DFT results

[WC] TaV2W3 (Amm2), on the lattice of TaNb2W3: DOS within ~0.2 eV of EF = 0.965 states/eV per atom
[optB88-vdW] SrMn2NAs (Cmcm), at the lattice parameters of CaMn2NAs: calculated energy gap = 0.0 eV
[HISS] MgPd5 (Cmmm), +1.2% equibiaxial strain in (001): calculated energy gap = 0.0 eV
[DFT (r2SCAN)] Na2AcScSe4 (P2/m) (remark: without LO-TO splitting): highest phonon wavenumber at q = 0 (without LO–TO splitting) = 233 cm⁻¹
[DFT (PBEsol)] HfTaSi2C4 (P3m1): B0 = 193 GPa
[evGW@r2SCAN] NaAgF2 (P21/m), +2% uniaxial strain along [100]: calculated energy gap = 4.4 eV
[DFT (PBEsol)] Mg2Zn2Se3Te (C2): hole effective mass (harmonic mean over directions) = 0.333 mₑ, Hill shear modulus = 19.00 GPa, Hill-averaged Young's modulus = 50.76 GPa, Poisson's ratio (Voigt–Reuss–Hill average) = 0.336, longitudinal wave velocity of the polycrystalline aggregate = 4.184 km/s
[PET-OMat-S (machine-learned potential)] SrCaPt2Zn (Imm2): lowest ω_opt(Γ) (< 0 if imaginary) = 78.52 cm⁻¹
[DFT-LDA] CdInPSe (R3m): elastic stiffness coefficient c13 = 42.64 GPa, elastic stiffness coefficient c33 = 113.7 GPa, elastic stiffness coefficient c44 = 20.71 GPa, Poisson's ratio (Voigt–Reuss–Hill average) = 0.333, longitudinal wave velocity of the polycrystalline aggregate = 4.241 km/s, polycrystalline transverse sound velocity = 2.124 km/s
[hybrid DFT (HSE06)] Cu2SiO4 (I-42d), -0.8% equibiaxial strain in (001): magnetic moment per atom = 0.3 μB per atom
[DFT (r2SCAN)] CaNiC2 (Amm2): density = 4.074 g/cc, average nearest-neighbour interatomic distance = 1.828 angstrom, cell length a = 3.680 angstrom, b lattice parameter = 4.524 angstrom, c lattice constant = 6.011 angstrom, mean bond length between the Ca site and its 14 nearest neighbours = 2.818 angstrom
[DFT (PBEsol)] Mg2Pb2PAs3 (C2): elastic-constant Debye temperature TD = 203.8 K